| Formula | Symmetry | System | Method | Volume [A^3/atom] |
|---|---|---|---|---|
| HfTaNbN₃ | I4mm | - | DFT-PBEsol | 10.8 |
| TaNb₂P₃ | Cm | uniaxial strain ε = -1.5% along [010] | DFT-PBEsol | 15.4 |